Simulation summary

Within vdW-DF2, Va(V)^0 in tetragonal V2MoFe (P4/mmm) (periodic cell with 32 atoms) is found to have a near-Fermi-level density of states (DOS, window half-width ≈ 0.4 eV) of 0.870 states/eV per atom.